Calculations on the reaction Ru(tmm)(CO)3 → C7H5O3Ru* + H* (by C-H scission; Ru(tmm)(CO)3 = tricarbonyl(trimethylenemethane)ruthenium) at a full inhibitor layer of (dimethylamino)trimethylsilane (bound by SiMe3(NMe2) → SiC5H14N* + ½ H2; 1.9 per nm²), less one molecule per cell, on pristine Ir(111) (1.59 nm² surface unit cell) with r2SCAN+rVV10 (remark: other bonds change too) yield an atoms-in-molecules (AIM) charge of the reacting Ir atom at the transition state of 0.04 e, an atoms-in-molecules (AIM) charge of the reacting C atom at the transition state of -0.23 e and an atoms-in-molecules (AIM) charge of the reacting H atom at the transition state of 0.01 e.